According to r2SCAN, the Ag₃Zn₄Al₄(100) surface in No. 2 (9.4 Å thin film) has a density of states N(E) averaged over approximately EF ± 0.2 eV of 0.318 states/eV per atom.
According to HSE06, Pt3Ni in I4/mmm (remark: doubtful: the cells may be in different spin or electronic states, so their differences needn't come from the stated change) has a density of states N(E) averaged over approximately EF ± 0.2 eV of 0.509 states/eV per atom, a spin polarization near EF of -35.79 % and a highest spin magnetic moment among all atomic sites of 1.045 μ_B.
According to PBEsol, the Ti₂MoCu(110) surface in No. 123 (6.7 Å thin film) has a density of states N(E) averaged over approximately EF ± 0.2 eV of 0.989 states/eV per atom.
At the HSE06 level, the (110) surface of La2BiTe in I41/amd (9.2 Å film) shows a density of states N(E) averaged over approximately EF ± 0.2 eV of 0.485 states/eV per atom.